Ba2Ta6O15(TeO3)2 (C2/m), (20-1) surface, ending in half a plane of O over O, from the bulk band edges | r²SCAN | E<sub>vac</sub> − E<sub>CBM</sub>: 4.28 eV
ZrCuSi<sub>2</sub>(001) surface (P4/nmm, No. 129), terminated by 2 Cu over Si and, on the other side, terminated by Si over Zr | r²SCAN | γ<sub>avg</sub>: 2.05 J m⁻² | isotropic part of the mean tensile surface stress: 0.7 N/m
WSiO<sub>5</sub>(001) surface (C2/c, No. 15), terminated by a half-occupied layer of SiO over O, from the bulk band edges | r²SCAN | ionisation energy: 9.01 eV
rhombohedral Bi2Te3 (R-3m) | r2SCAN+rVV10 | Bi–Te nearest-neighbor distance: 3.06 Å
YMn2Si2 (I4/mmm), (001)-oriented surface, outermost layer a half-occupied layer of Y, subsurface Si | r²SCAN | E<sub>surf</sub>: 1.96 J m⁻²
ordered GaAs<sub>0.25</sub>P<sub>0.75</sub> (P-43m, No. 215), C<sub>As</sub> center, in the growth that favours it most | r2SCAN with HSE06 band edges | E<sub>form</sub> (E<sub>F</sub> at midgap): 1.20 eV
Cs<sub>3</sub>Pr<sub>2</sub>PmS<sub>6</sub> (C2/m, No. 12), Tb<sub>Pr</sub> center | HSE (remark: 4f levels left out) | (2+/0) CTL above the VBM: 0.33 eV | (2+/0) CTL below the CBM: 2.67 eV
Zr<sub>5</sub>Ga<sub>3</sub>(10-11) surface (P6<sub>3</sub>/mcm, No. 193), terminated by a half-occupied layer of Zr over Ga, Zr, ZrGa, Zr, Ga and 2 Zr | r²SCAN | E<sub>surf</sub>: 1.85 J m⁻²
CaCr<sub>2</sub>P<sub>2</sub>(103) surface (I4/mmm, No. 139), terminated by Cr over P | r²SCAN | on-site magnetic moment μ of the outermost Cr atoms: 3.16 Bohr magnetons
alpha-WSi<sub>2</sub>, dilute P solute | r²SCAN (remark: it replaces Si) | enthalpy of dissolution per solute atom at saturation: 0.68 eV | volume change ΔV: -0.5 Å³ per solute atom
Zn2TiO4 (P4322), (110) surface, ending in half a plane of Zn over O, from the bulk band edges | HSE | E<sub>vac</sub> − E<sub>CBM</sub>: 3.09 eV
beta-RbMnCl<sub>3</sub>·2H<sub>2</sub>O(001) surface, terminated by H over Cl, from the bulk band edges | r2SCAN+U | E<sub>vac</sub> − E<sub>CBM</sub>: 1.03 eV
ordered Ga<sub>0.5</sub>Al<sub>0.5</sub>Sb (I-42d, No. 122), Sb<sub>Ga</sub> center, in the growth that favours it most | r2SCAN+rVV10 with HSE06 band edges | formation energy at the VBM for charge state +2: 0.60 eV | formation energy at the VBM for charge state +1: 0.92 eV | formation energy at the VBM for charge state 0: 1.64 eV | formation energy at the VBM for charge state -1: 2.96 eV | formation energy at the VBM for charge state -2: 4.35 eV | formation energy at the VBM for charge state -3: 6.14 eV
Ca5TeSe4 (I4/m), (110) surface, ending in CaSe over CaSe and CaSe, from the bulk band edges | r2SCAN+rVV10 | ionisation energy: 4.81 eV
CdGaPS (R3m, No. 160), V<sub>Cd</sub> center | HSE (remark: further charges may be stable) | (2+/0) CTL above the VBM: 0.22 eV | (2+/0) CTL below the CBM: 1.90 eV | (0/-) CTL above the VBM: 0.40 eV | (0/-) CTL below the CBM: 1.73 eV | (-/2-) CTL above the VBM: 1.04 eV | (-/2-) CTL below the CBM: 1.09 eV
YCoC (P42/mmc), (101) surface, ending in half a plane of Co over Y | r²SCAN | isotropic surface stress f (tensile positive): 2.0 N/m
BaSbO(BO<sub>3</sub>) (Pnma, No. 62), N<sub>O</sub> center, site 8d at 0.21 0.51 0.39 | HSE | (+/0) CTL above the VBM: 1.07 eV | (+/0) CTL below the CBM: 3.76 eV | (0/-) CTL above the VBM: 1.39 eV | (0/-) CTL below the CBM: 3.45 eV
NbRu(001) surface (P4/mmm, No. 123), terminated by Nb over Ru | r²SCAN | work function: 4.50 eV
zinc-blende GaAs, Si<sub>Ga</sub>-O<sub>As</sub> | HSE (remark: O_As–Si_Ga(-2) has rearranged away from the named sites) | metastable (-/2-) CTL above the VBM: 0.80 eV | metastable (-/2-) CTL below the CBM: 0.55 eV
RbKS (Pnma), Ba on K's site | r2SCAN+rVV10 with HSE06 band edges | (+/0) CTL above the VBM: 3.33 eV | (+/0) CTL below the CBM: 0.08 eV
Ba2CaWO6 (I4/m), Tm on Ca's site | r2SCAN with HSE06 band edges (remark: further charges may be stable) | free-to-bound emission linewidth at 300 K (hole capture in charge state 0): 0.63 eV
MnPt<sub>5</sub>(110) surface (C2/m, No. 12), terminated by a half-occupied layer of Mn over Pt | r²SCAN | E<sub>surf</sub>: 2.00 J m⁻²
cinnabar-type HgTe(11-20) surface, terminated by Te over 2 Hg (out of 3 Hg) and Te, from the bulk band edges | HSE | ionisation energy: 5.35 eV [observed: HgTe (F-43m): ionisation energy = 5.5 eV (photoelectric threshold)]
ordered Cd<sub>0.75</sub>Zn<sub>0.25</sub>Te(110) surface (P-43m, No. 215), terminated by Te over 2 Cd, from the bulk band edges | HSE | ionisation energy: 5.71 eV